First-principles data

crystal & symmetry & system & theory & remark & ω_max(Γ) [cm-1] \\
\hline
CdGeI4 & - & sheet & PET-OMat-S (machine-learned potential) & without LO-TO splitting & 164 \\
Ta3NbWMo3 & #35 & - & PBE & without LO-TO splitting & 224 \\